Computed values

At the MACE-MPA-0 (machine-learned potential) level, Nb<sub>2</sub>Co<sub>3</sub>Al (space group Cmmm, no. 65) shows a cell volume per atom of 14 Å³/atom.
According to GGA-PBEsol, Sr<sub>3</sub>TiPbO<sub>7</sub> (space group I4mm, no. 107) has a cell volume per atom of 14 Å³/atom.